Computed values

amorphous InGaZnO4 (cooled at 3 K/ps), O atom (bonded to 1 In, 1 Ga and 2 Zn at 1.87 to 2.24 Å), defect-free, quenched sample 2
functional: r2SCAN with semicore states
remark: such values missed their lab check; a learned potential made the glass
¹⁷O quadrupolar coupling constant C_Q: -2.97 MHz

amorphous multicomponent oxide with In, Ga and Zn cations in a mole ratio of 3:1:2, O atom (bonded to 2 In and 1 Ga at 1.90 to 2.20 Å), defect-free, melt-quenched sample 2
functional: LAK on r2SCAN geometries
remark: such values missed their lab check; a learned potential made the glass
¹⁷O quadrupolar coupling constant C_Q: 4.65 MHz

amorphous multicomponent oxide with In, Ga and Zn cations in a mole ratio of 1:3:6, O atom (bonded to 1 In, 1 Ga and 2 Zn; 3.56 Å from the defect) at an O vacancy (charge +2; the missing O was bonded to 2 Ga and 1 Zn; nearest metals Ga at 1.8 Å, Zn at 2.0 Å, Ga at 2.7 Å, Zn at 3.0 Å and Zn at 3.5 Å)
functional: HSE06 on r2SCAN geometries
remark: such values missed their lab check; a learned potential made the glass; includes a lasting rearrangement of the glass
¹⁷O quadrupolar coupling constant C_Q: 2.64 MHz

amorphous indium-zinc oxide (1:1 In:Zn), O atom (bonded to 2 In and 1 Zn at 1.91 to 2.05 Å), defect-free, melt-quenched sample 1
functional: r2SCAN with semicore states
remark: such values missed their lab check; a learned potential made the glass
¹⁷O quadrupolar coupling constant C_Q: 5.20 MHz

amorphous indium-gallium oxide (1:1 In:Ga), O atom (bonded to 3 Ga; 2.82 Å from the defect) at an O vacancy holding two H (charge 0; as two H on metals; the missing O was bonded to 2 In and 1 Ga; nearest metals Ga at 1.9 Å, In at 2.1 Å, In at 2.2 Å, Ga at 3.6 Å and In at 3.7 Å)
functional: LAK on r2SCAN geometries
remark: such values missed their lab check; a learned potential made the glass
¹⁷O quadrupolar coupling constant C_Q: 6.02 MHz

amorphous In-Ga-Zn oxide (In:Ga:Zn = 2:2:1), O atom (bonded to 2 In, 1 Ga and 1 Zn; to 1 In, 1 Ga and 2 Zn without the defect; 3.31 Å from the defect) at interstitial H (charge -1; as a hydroxyl; nearest metals Zn at 2.5 Å, In at 2.6 Å, In at 2.6 Å, Zn at 2.9 Å and Ga at 3.0 Å)
functional: r²SCAN
remark: such values missed their lab check; a learned potential made the glass; metals trap two of the electrons, and in HSE06 such forms are almost never as stable as charge +1; includes a lasting rearrangement of the glass
¹⁷O quadrupolar coupling constant C_Q: -3.07 MHz
EFG asymmetry parameter η: 0.89

amorphous indium-gallium oxide (1:5 In:Ga), O atom (bonded to 3 Ga; 3.81 Å from the defect) at an O vacancy holding two H (charge +2; as one H on metal and a hydroxyl; the missing O was bonded to 1 In and 3 Ga; nearest metals Ga at 1.9 Å, Ga at 2.2 Å, Ga at 2.3 Å, In at 2.5 Å and Ga at 3.6 Å)
functional: r²SCAN
remark: such values missed their lab check; a learned potential made the glass
¹⁷O quadrupolar coupling constant C_Q: 5.26 MHz
EFG asymmetry parameter η: 0.22

glassy In2O3, O atom (bonded to 4 In at 2.08 to 2.52 Å), defect-free, melt-quenched sample 2
functional: r²SCAN
remark: such values missed their lab check; a learned potential made the glass
¹⁷O quadrupolar coupling constant C_Q: -3.53 MHz
EFG asymmetry parameter η: 0.34